Ta2NbVN4 (P-6m2), (11-20) surface, 4.3 Å film by r²SCAN -> surface energy 3.3 J/m2
Ca3Zn4 (Immm), (010) surface, 11.1 Å film by r²SCAN -> surface energy 0.9 J/m2